[HSE06] cuprite (Cu₂O), Zn-H pair (Zn(Cu)–Hᵢ), ground-state configuration in each charge state (remark: the supercell may bias an open shell's anisotropy; not checked against measurements): lower bound over defect orientations of the formation energy change per unit tensile biaxial strain in the (001) plane, charge -1, Fermi level at VBM = -38 meV/%, largest (most positive) strain derivative of the formation energy among defect orientations, (001) biaxial tension, charge state -1, Fermi level at the valence band maximum = 27 meV/%, minimum ∂E_form/∂ε over orientations, uniaxial tension along [110] with lateral relaxation, charge state -1, Fermi level at Ev = -33 meV/%, maximum strain derivative of the defect formation energy over orientations, uniaxial tension along [110], charge state -1, Fermi level at the VBM = 31 meV/%